DFT results

Within DFT (LDA), a neutral Ga vacancy in GaAl2PAs2 (P3m1) (24-atom cell, from the pure elements) (remark: doubtful: it includes the strain energy of another functional's geometry) is found to have a ΔEf of 3.67 eV.
The (110) surface of MgO (Fm-3m) (13.5 Å film) was studied in DFT-PBE, where its ionisation energy equals 4.67 eV. As measured, MgO (Fm-3m) has an ionisation energy of 9.1 eV (UPS).